1. Zn$_7$Ag$_2$ (#162): EV93 mean density of states in a window of roughly ±0.4 eV centred on E$_F$ 0.285 states/eV per atom
2. Rh$_2$YCa (#123): EV93 mean density of states in a window of roughly ±0.4 eV centred on E$_F$ 0.424 states/eV per atom
3. Sn$_3$Zn$_6$Ba$_2$ (#157): r2SCAN mean density of states in a window of roughly ±0.4 eV centred on E$_F$ 0.243 states/eV per atom
4. Au$_2$IrSc (#123): LDA mean density of states in a window of roughly ±0.4 eV centred on E$_F$ 0.189 states/eV per atom
5. GaIn$_5$Mg$_4$ (#2): rMS-RPBEl mean density of states in a window of roughly ±0.4 eV centred on E$_F$ 0.383 states/eV per atom
6. Zn$_2$AgMg$_4$Sr (#166), Au replacing Ag, 1 out of 4: LDA mean density of states in a window of roughly ±0.4 eV centred on E$_F$ 0.427 states/eV per atom
7. Ni$_4$TiMg (#216): BEEF-vdW mean density of states in a window of roughly ±0.4 eV centred on E$_F$ 0.901 states/eV per atom
8. Sc3RhPt3 (R-3), Fe substituting for Rh (14-fold site), 1 in 4: r2SCAN mean density of states in a window of roughly ±0.4 eV centred on E$_F$ 0.546 states/eV per atom, near-E$_F$ spin polarization -4.55 %, net μ$_{spin}$ per cell 3.616 μB, max. atomic spin moment m$_s$ 3.430 μB
9. AlTi$_2$C MAX phase (#194), Mo replacing Ti, 1 out of 16: revTPSS mean density of states in a window of roughly ±0.4 eV centred on E$_F$ 0.399 states/eV per atom
10. BiTi$_2$Hf$_2$Sb (#107), Cd replacing Sb, 1 out of 5: PBEsol mean density of states in a window of roughly ±0.4 eV centred on E$_F$ 0.724 states/eV per atom
11. Ga$_{12}$FeMn (#38): r2SCAN mean density of states in a window of roughly ±0.4 eV centred on E$_F$ 0.330 states/eV per atom
12. CoZrSi (#129), As replacing Si, 1 out of 8: HSE12s mean density of states in a window of roughly ±0.4 eV centred on E$_F$ 0.427 states/eV per atom
13. InMoNb$_{14}$ (#123): HSEsol mean density of states in a window of roughly ±0.4 eV centred on E$_F$ 0.860 states/eV per atom
14. Pt$_2$MoGe$_3$ (#26), neutral Ge monovacancy (next to 2 Ge, 1 Mo and 5 Pt), 24-atom supercell: r2SCAN mean density of states in a window of roughly ±0.4 eV centred on E$_F$ 0.335 states/eV per atom
15. ZnCo$_2$V$_2$ (#127), neutral Zn monovacancy, 30-atom supercell: r2SCAN mean density of states in a window of roughly ±0.4 eV centred on E$_F$ 0.790 states/eV per atom
16. IrMo$_3$ (#223), Mg replacing Ir, 1 out of 8: r²SCAN+rVV10 mean density of states in a window of roughly ±0.4 eV centred on E$_F$ 0.964 states/eV per atom